baddeleyite (zirconium(IV) oxide), substitutional Pd on the Zr site, charge +2, spin 1, about C1 symmetry, nucleus: Zr with 7 O at 2.03 to 2.33 Å, 2.33 Å from the atom with the most spin by DD-PBE0 on HSE06 geometries (remark: a lower, rearranged state exists) → net spin on the atom (in its Voronoi cell) -0.021 electrons
ruthenium monoaluminide [Pm-3m], vacancy-assisted Ca migration, Al-site substitutional–vacancy pair, vacancy also on the Al site by RPBE on r2SCAN geometries (remark: not checked against measurements; an upper bound; activation energies built on it missed their lab check) → migration barrier (in all three dimensions) 3.40 eV, top of the highest hop in which the guest moves (above the lowest guest-vacancy pair) 2.26 eV
titanium disilicide [Cmcm], S trapped at a vacancy of Si, lowest-energy Si site, S coordinated by 8 Si and 4 Ti by r2SCAN → shortest S-Si distance 2.59 Å, shortest S-Ti distance 2.60 Å, distance of S from the nearest ideal Si site (a vacated one) 0.01 Å
homogeneous gas-phase protolytic reaction between MoF5 and N2H4 producing Mo(NH2NH)F4 and HF by CCSD(T)//ωB97X-D3(BJ) (remark: the same calculation in ωB97M-V missed its lab check on activation energies; its basis overbinds saddles with such heavy atoms, so the barrier is probably too low) → activation enthalpy at 298 K (from separated reactants, doublet path) -51.4 kJ/mol